Simulation summary

* monoclinic NaZrPO<sub>5</sub> (C2/c): r²SCAN average distance from the Na site to its 3 nearest neighbors 2.335 Å